DFT results

At the hybrid DFT (HSE06) level, a vacancy–H defect pair (Va_Hf–H_i) in m-hafnium dioxide (net spin moment: 1 μB for charge -2, 0 μB for charge -3) (remark: one charge is never the lowest (negative U); the carrier changes its orbital on the way; one vibration describes it poorly; such barriers missed their lab check, and real ones can be far lower) shows a classical electron capture barrier at charge -2 from the configuration coordinate diagram of 1.30 eV and a Marcus electron-capture barrier, q = -2 of 1.25 eV.